Computed values

MACE-MPA-0 (machine-learned potential) run on AlTiBr5Cl (P1, #1) (remark: doubtful: the cells may differ in a second way, such as a distortion that only some of them made, so their differences needn't come from the stated change) finished: mixing enthalpy with respect to R-3 TiAlBr6 and R-3 TiAlCl6 = 3.877 meV/atom